DFT results

Q: What does DFT (PBEsol) give for Ga4BiSb3 (space group P-43m)?
A: The bulk modulus is 49 GPa.

Q: What does DFT (PBEsol) give for TaCuRhZn (space group I4̄m2, tetragonal)?
A: The bulk modulus is 202 GPa.

Task: estimate the DFT (PBEsol) result for NaLi2VS2Se2 (space group Cmm2).
Answer: bulk modulus 10 GPa

Q: What does PET-OMAD-S (machine-learned potential) give for TaTiMoP₃ (space group R3, rhombohedral)?
A: The bulk modulus is 185 GPa.

Task: estimate the DFT (PBEsol) result for Ta₂HfC₂Si (space group I4mm, tetragonal).
Answer: bulk modulus 195 GPa

Q: What does EAM (force field) give for Pt₈PdAu₃ (space group C2/m, monoclinic)?
A: The bulk modulus is 228 GPa.

Task: estimate the HSE06+D3(BJ) result for ordered W₀.₇₅Mo₀.₂₅SO (space group Pm, monoclinic).
Answer: bulk modulus 99 GPa

Task: estimate the HSE06 hybrid DFT result for Sr₂Mg₅Ga₃ (space group Amm2, orthorhombic).
Answer: bulk modulus 37 GPa